First-principles data

| Formula | Case | Method | Remark | Result |
|---|---|---|---|---|
| hydroxylated monoclinic HfO2(-111), with 2.3 terminal OH and 2.3 bridging OH per nm² | reaction O-H* + O-Zr(OH)3* → (O)2Zr(OH)2* + H2O (condensation; following O-H* + ZrCl4 → O-ZrCl3* + HCl and then O-ZrCl3* + H2O → O-ZrCl2(OH)* + HCl and then O-ZrCl2(OH)* + H2O → O-ZrCl(OH)2* + HCl and then O-ZrCl(OH)2* + H2O → O-Zr(OH)3* + HCl; the grafted Zr is bonded to two O and one OH of the surface), 1.31 nm² cell | rev-vdW-DF2//r²SCAN+rVV10 | not checked against measurements | reaction energy with products at infinite separation 1.93 eV; reaction energy to separated products at the most favourable site found 1.65 eV; ΔE_rxn (adsorbed products, before desorption) 0.78 eV; E_des of the gaseous product 1.16 eV |
| the reaction MoOI2* → MoOI* + I* on Mo/Si-terminated tetragonal MoSi2(110) | - | RPBE//rev-vdW-DF2 | this method puts whole depositions too far uphill | energy of reaction with all species adsorbed separately 0.06 eV |
| GaF₃(011̄2) with one added GaF₃ unit | ligand transfer F* + Hhfac → hfac* + HF, which hands hfac to the added Ga atom (originally bonded to 6 F), simulation cell with a 2.01 nm² cross-section parallel to the surface | rev-vdW-DF2//r²SCAN+rVV10 | not checked against measurements; a surface atom is also pulled from its site | energy change of reaction, separated reactants to products after desorption -0.35 eV; reaction energy from the separated reactants to the adsorbed products, before desorption -0.75 eV; desorption energy (E_des) of the gas-phase product 0.40 eV |
| a-SiOₓ (x = 1.75, Si₄₀O₇₀ model) | reaction Si-Si + H2 → Si-H + H-Si of one molecule with one Si-Si bond, bond length 2.37 Å, site chosen for a low transition state and low product, attacked atom Si (3 O, 1 Si), leaving atom Si (3 O, 1 Si, at 107°, 110° and 112° to the bond) | r²SCAN+rVV10 | this method missed its lab check on reaction energies; the glass is a bond-switching model | energy of reaction from the separated gas molecule and glass, negative when energetically favored -0.14 eV |
| surface reaction CH₃OH_ads → CH₃O_ads + H_ads on Mo(110) with 6.2 × 10¹⁴ cm⁻² of preadsorbed I | 1.12 nm² of surface per periodic cell | optB88-vdW//rev-vdW-DF2 | not checked against measurements | energy of reaction with all species adsorbed separately -1.37 eV |
| reaction NiCl₂* → NiCl* + Cl* on Ni-terminated δ-Ni₂Si(100) (axes b < a < c) precovered with 5.7 I per nm² | 1.05 nm² of surface per periodic cell | r²SCAN+rVV10//rev-vdW-DF2 | this method puts whole depositions too far uphill; it may split as it lands | energy of reaction with all species adsorbed separately -0.27 eV |
| AlH(CH₃)₂Cl + RuCl(CO)₃ → Al(CH₃)₂Cl + RuHCl(CO)₃ reaction with all species adsorbed on Al/Ru-terminated RuAl(110) | - | optB88-vdW//rev-vdW-DF2 | this method puts whole depositions too far uphill | energy of reaction with all species adsorbed separately -0.02 eV |
| Ru(101̄0) with 1.1 F/nm² on the terrace | etch step *RuF3 + *F → RuF4(g) (the Ru is an adatom, and takes F from the terrace), simulation cell with a 0.92 nm² cross-section parallel to the surface | r²SCAN+rVV10 | not checked against measurements; r2SCAN+rVV10's magnetism here may be an artefact; the initial surface has a lower form; the open-shell product is less sure | ΔE_rxn (to separated products) 5.21 eV |